NiAl (Pm-3m), in shear on (112) along [11-1], other stresses relaxed by DFT-r2SCAN -> minimum phonon frequency over q-points commensurate with a small supercell at a shear strain of 10.5% (excluding acoustic modes at Γ, imaginary given as negative) 1.92 THz
PtAl2 (Fm-3m), fluorite-type structure, under a constant hydrostatic tension of 2 GPa, in tension along [111], other stresses relaxed, stress and strain counted from the hydrostatic state by DFT-r2SCAN (remark: past the first instability in r2SCAN) -> lowest vibrational frequency of a small supercell strained 17.5% in tension (rigid translations removed, imaginary shown as negative) -0.27 THz, lowest vibrational frequency of a small supercell strained 20% in tension (rigid translations removed, imaginary shown as negative) -1.70 THz, lowest vibrational frequency of a small supercell strained 22.5% in tension (rigid translations removed, imaginary shown as negative) -2.45 THz, lowest vibrational frequency of a small supercell strained 25% in tension (rigid translations removed, imaginary shown as negative) -2.86 THz